Computed values

BNbO4 (F-43m), (110) surface, 13.4 Å film / HISS+SOC / CBM depth below vacuum: 4.38 eV
Ga₂SeS, Sb_Se in a sheet, 1 out of 8 / LDA / CBM depth below vacuum: 5.47 eV
HfSeTe (Cm), atomically thin sheet, 2-layer slab / r2SCAN / CBM depth below vacuum: 4.83 eV
WVO4 (I41md), (110) surface, 9.4 Å film / HSE06 (remark: doubtful) / CBM depth below vacuum: 4.90 eV
Ca₃BaSe₄ (P4/mmm), (110) slab, slab thickness = 15.3 Å / HSE06 / CBM depth below vacuum: 2.00 eV
Ga₂InAsSb₂ (Cm), (010) slab, slab thickness = 4.3 Å / GAM / CBM depth below vacuum: 3.65 eV
double perovskite MnCoY₂O₆, (010) slab, slab thickness = 5.6 Å / r²SCAN+rVV10 / CBM depth below vacuum: 4.74 eV
Bi₂BaF₁₂ (P1̄), atomically thin sheet, 2-layer slab / HISS / CBM depth below vacuum: 7.27 eV
MoWSeTe₃, atomically thin sheet / HISS (remark: doubtful) / CBM depth below vacuum: 3.94 eV
BiSc₂SbTe₆ (Cm), atomically thin sheet, thickness 1 layer / LDA (remark: doubtful) / CBM depth below vacuum: 4.64 eV
BeH₂ (I4̄2d), (110) slab, slab thickness = 13.9 Å / r²SCAN+rVV10 / CBM depth below vacuum: 3.41 eV
CrSeBr (Pmmn), atomically thin sheet, thickness 1 layer / HSE06 / CBM depth below vacuum: 5.53 eV